DFT results

formula  symmetry  functional  result
SrFe₃Ge₂  P6₃/mmc  r2SCAN  largest spin moment within a sphere 2.85 μB; mean spin splitting in the top 1 eV of filled states 0.011 eV; mean spin splitting in the bottom 1 eV of empty states 0.042 eV; largest spin polarisation of a current 0.0 %; best other order less best altermagnet 0.5 meV per magnetic atom
FrGaHP₃O₁₀  C2  r2SCAN shifted to the HSE06 gap  refractive index at long wavelengths 1.57; electronic permittivity 2.47; refractive index at 589 nm 1.58; birefringence at long wavelengths 0.025; birefringence at 589 nm 0.026; Abbe number 82
CsBe₂MoF₈  R3̄  r2SCAN+U shifted to the HSE06 gap  refractive index at 589 nm (across c) 1.47; refractive index at 589 nm (along c) 1.48
LiLaOS  P4/nmm  r2SCAN  electron density of states mass 0.84 m_e; effective density of conduction states at 300 K 1.9e+19 per cm³; distance to the next conduction band 0.08 eV; hole mass 1.4 m_e; hole density of states mass 2.6 m_e; effective density of valence states at 300 K 1.1e+20 per cm³
Rb2CuVCl6  P-3m1  r2SCAN+U+rVV10  energy of formation -1.67 eV per atom
FeB-type YbCu  -  r2SCAN  colour CIELAB (L*) 85; colour CIELAB (a*) 0.00; colour CIELAB (b*) 5; colour CIELAB (C*) 5
C₇H₅O₂I  P2₁  r2SCAN+rVV10  energy above hull 301 meV/atom; cohesive energy 5.01 eV/atom; density 2.38 g/cm³; formation energy with spin-orbit coupling -0.156 eV/atom
Ag₁₃Zn₃  Amm2  r2SCAN  states at the Fermi level per eV per atom of its element (Ag 4d) 0.041; states at the Fermi level per eV per atom of its element (Zn 3d) 0.004
RbAgI4  C2/m  r2SCAN+SOC  r2SCAN gap with the coupling 1.30 eV
AgAl  P6̄m2  r2SCAN  permittivity at 633 nm (ε1) -16; permittivity at 633 nm (ε2) 37
Au₈In₂Sn  Immm  r2SCAN  unscreened plasma energy of free electrons 5.65 eV; least unscreened plasma energy over polarisations 5.11 eV; plasmonic quality −ε1/ε2 at 633 nm 1.0; sunlight absorbed by an opaque piece 24 %; daylight through a 10 nm film 25 %; width of hyperbolic range 0.00 eV
Cs₃KCd₂Br₈  P3̄m1  r2SCAN+rVV10  electron mass (in the ab plane) 0.41 m_e; electron mass (along c) 0.43 m_e
Hf2Zn3Ga3  Pmmm  r2SCAN  plasma frequency 5.26 eV; rms Fermi velocity 8.70 ×10⁵ m/s; resistivity times mean free path 16.6 ×10⁻¹⁶ Ω m²; lowest plasma frequency 5.04 eV; highest plasma frequency 5.43 eV; resistivity times mean free path along best axis 14.9 ×10⁻¹⁶ Ω m²
Nb₅Mo  Cmmm  r2SCAN  interband ε2 (3 eV) 19; interband ε2 (5 eV) 22
Hf₃Ti₂Sb₃  P6₃/mcm  r2SCAN  unscreened plasma energy of free electrons 2.36 eV; least unscreened plasma energy over polarisations 2.21 eV; lowest plasmon 18.00 eV; sunlight absorbed by an opaque piece 47 %; daylight through a 10 nm film 25 %; width of hyperbolic range 0.00 eV
LaRuGa₃  Pm3̄m  r2SCAN  energy of formation -0.57 eV per atom